{"compound": "ZrBeB", "space_group": "Immm", "method": "isotropic Eliashberg theory in PBEsol", "isotropic Eliashberg Tc [K]": 0.5}
{"compound": "ScGeAsS₂", "space_group": "Pmn2₁", "method": "r2SCAN meta-GGA", "magnetization M [μB per atom]": 0.00}
{"compound": "Pb₂HgBr₆", "space_group": "P1̄", "method": "an optimally tuned hybrid (PBE-based)", "tuned short-range Hartree–Fock exchange fraction [%]": 38.5, "WF spread Ω for the orbital used to tune the hybrid [Å²]": 2.04}
{"compound": "Th₂GeAs", "space_group": "P4/mmm", "method": "r2SCAN meta-GGA", "line resistivity at 8 nm linewidth and 300 K (square cross-section, r2SCAN) [μΩ cm]": 32.3}
{"compound": "AgBiF₄", "space_group": "I4₁/amd", "method": "r2SCAN+rVV10", "volumetric mass density [g/cm3]": 7.30, "energy relative to competing phases [meV per atom]": 31, "cohesive energy per atom [eV/atom]": 3.69}
{"compound": "KLu2F7", "space_group": "Cmmm", "method": "HSE06 hybrid DFT", "calculated bandgap [eV]": 8.64}
{"compound": "Ba₄Pd₄P₃", "space_group": "R3", "method": "r2SCAN meta-GGA", "square root of the Fermi-surface average of v_F² [10⁵ m/s]": 1.83}
{"compound": "Li₂AuBi₂", "space_group": "I4₁/amd", "method": "r2SCAN+rVV10", "cell volume per atom [A^3/atom]": 24.0}
{"compound": "LaN", "space_group": "R3m", "method": "G0W0@r2SCAN", "minimum direct G0W0 band gap (r2SCAN starting point) [eV]": 1.62, "Eg,dir − Eg (G0W0 on r2SCAN) [eV]": 0.00}
{"compound": "PdPtSi", "space_group": "I4̄m2", "method": "r2SCAN+rVV10", "cell volume per atom [A^3/atom]": 15.2}
{"compound": "CdICl", "space_group": "Pna2₁", "method": "r2SCAN meta-GGA", "heat of formation [eV/atom]": -0.99}
{"compound": "Sr₃Mg₅Hg₆Te₂", "space_group": "R3̄m", "method": "r2SCAN+rVV10", "magnetization M [μB per atom]": 0.00}